Simulation summary

organosilicate glass (SiCOH) with one methyl group to three Si (modelled as Si30C10O55H30), reaction Si-CH3 + H2S → Si-SH + CH4 of one molecule with one Si-CH3 bond, at one 1.84 Å bond picked for a low transition state, with the attacked Si bonded to 3 O and 1 C, and the leaving C to 3 H and 1 Si at angles of 109°, 111° and 112° to the bond
functional: PBE0-D3(BJ) on r2SCAN+rVV10 geometries
remark: the glass is a bond-switching model
calculated gap of the cell at Γ (before the molecule comes): 8.08 eV
calculated gap of the cell at Γ (with the molecule beside it, before it reacts): 6.44 eV
calculated gap of the cell at Γ (at the transition state): 6.31 eV
calculated gap of the cell at Γ (in the product): 7.05 eV